Calculated properties

melt-quenched amorphous Hf$_{24.9}$Y$_{7.8}$Sr$_{2.8}$O$_{64.4}$ by r²SCAN+rVV10 (remark: a learned potential made the glass) → harmonic lattice specific heat C$_{V}$ at 100 K 0.132 J g⁻¹ K⁻¹, harmonic lattice specific heat C$_{V}$ at 150 K 0.194 J g⁻¹ K⁻¹, harmonic lattice specific heat C$_{V}$ at 200 K 0.241 J g⁻¹ K⁻¹, harmonic lattice specific heat C$_{V}$ at 250 K 0.276 J g⁻¹ K⁻¹, harmonic lattice specific heat C$_{V}$ at 300 K 0.301 J g⁻¹ K⁻¹, harmonic lattice specific heat C$_{V}$ at 400 K 0.333 J g⁻¹ K⁻¹